Computed values

Calculations on Nb2BP [P6_3/mmc, No. 194] with HSE06 hybrid DFT yield a formation energy per atom of -1.01 eV per atom.
With LC-ωPBE, we obtain for Li2MgHgAs2 [P-4m2] a calculated minimum direct band gap of 4.964 eV.
Calculations on Ra2SrCaBr8 [C2/m, No. 12] with r²SCAN+D4 (remark: doubtful) yield a mh* (harmonic average over directions) of 1.142 m_e.
Calculations on Mg8SeSTe6 [Pm] with r2SCAN meta-GGA yield an electron effective mass m* of 0.21 m_e.